First-principles data

Within PET-OMAD-S (machine-learned potential), Cs1 I6 La1 Li2 (R3) is found to have a highest Γ-point phonon frequency of the simulation cell of 216.5 1/cm.
Bi1 Li2 Rb1 (Pmmn) (same cell size and shape as CsLi2Bi) was studied in PBEsol+SOC (remark: doubtful: differences from other cells or methods may come from unequal k-meshes, smearings or other settings), where its highest Γ-point phonon frequency of the simulation cell equals 361.2 1/cm.
In2 S1 Se2 (Cc) was studied in r2SCAN meta-GGA, where its highest Γ-point phonon frequency of the simulation cell equals 346.9 1/cm.
Au1 Cu1 O4 Rb2 (Amm2) was studied in r2SCAN meta-GGA, where its highest Γ-point phonon frequency of the simulation cell equals 643.9 1/cm and its ΔH_mix relative to RbCuO2 (Cmcm) and RbAuO2 (Cmcm) equals 12.08 meV atom⁻¹.
Within BEEF-vdW, Al8 Ni3 Pt1 (Pm-3m) (remark: doubtful) is found to have a highest Γ-point phonon frequency of the simulation cell of 349.4 1/cm.
Within PET-OMat-S (machine-learned potential), Pd1 Pt1 Si2 Zn1 (C2) is found to have a highest Γ-point phonon frequency of the simulation cell of 408.7 1/cm and a ΔH_mix relative to ZnPt2Si2 (C2/m) and ZnPd2Si2 (C2/m) of -8.581 meV atom⁻¹.
Within HSE06 hybrid DFT, Cs2ZnCl4F (P4/mmm) is found to have a highest Γ-point phonon frequency of the simulation cell of 229.4 1/cm.
Within MACE-MPA-0 (machine-learned potential), L10 PtPd (same cell size and shape as MnPd) (remark: doubtful: it relaxed to a cell whose proportions differ from the given one's by over 8%) is found to have a highest Γ-point phonon frequency of the simulation cell of 183.7 1/cm.
Within r2SCAN+D3(BJ), CdI2-type hafnium disulfide is found to have a highest Γ-point phonon frequency of the simulation cell of 338.9 1/cm.
Within r2SCAN+D3(BJ)-ATM, cesium hexachlorogermanate (Fm-3m) is found to have a highest Γ-point phonon frequency of the simulation cell of 301.5 1/cm.
Ba4SnSiO8 (Pm) was studied in r2SCAN meta-GGA, where its highest Γ-point phonon frequency of the simulation cell equals 879.4 1/cm.
Within DFT-LDA, As2 Hf1 Rh2 Ti1 (P-4m2) is found to have a highest Γ-point phonon frequency of the simulation cell of 278.8 1/cm.